{"formula": "Ba3PtAl10O20", "sg": "C2/m", "xc": "r2SCAN meta-GGA", "formation energy [eV/atom]": -3.10}
{"formula": "La₃Cu₃Ag", "sg": "C2/m", "xc": "r2SCAN meta-GGA", "formation energy [eV/atom]": -0.17}